Simulation summary

[RPBE ΔSCF on r²SCAN+rVV10 geometries] Ir(111), with a quarter layer of O in fcc hollows (2×2), surface Ir atom (bonded to 9 Ir, and to F of the adsorbate; 1.2 Å below the adsorbate-free surface's top heavy atom; one of 3 alike) beside reacted NF3 (split into NO (with O from the slab, with no bond to the surface) and 3 × F (on Ir)), coverage 0.98 per nm² (remark: its lab check passed, but had no case like this; other products may be lower): core-level Ir 4f7/2 binding energy (from the Fermi level, calibrated to one measured line) = 60.84 eV, core-level Ir 4f7/2 binding-energy shift (relative to the substrate's own line) = 0.03 eV